| crystal | case | functional | remark | packing density with the lowest energy per molecule (out of 2.42, 2.9 and 3.63) [molecules/nm²] |
|---|---|---|---|---|
| unmodified aluminum (111) | ordered monolayer of the alcohol C10H5F17O (R-OH → RO* + ½ H2, R = 1H,1H,2H,2H-perfluorodecyl) | rev-vdW-DF2 | this kind of calculation missed its lab check | 2.42 |